{"compound": "RaAg2GeS4", "space_group": "I222, #23", "method": "r2SCAN+rVV10", "ΔHf [eV/atom]": -0.91}
{"compound": "Mo2S3", "space_group": "P21/m, #11", "method": "DFT-PBEsol", "bulk elastic modulus [GPa]": 117}
{"compound": "Cd4Te3Se", "space_group": "Pmm2, #25", "method": "r2SCAN+rVV10", "bulk elastic modulus [GPa]": 45}
{"compound": "RbK2GdV2O8", "space_group": "P-3m1, #164", "method": "r2SCAN+U", "mass per unit volume [g/cm³]": 3.86, "decomposition energy (negative if stable) [meV atom⁻¹]": 1}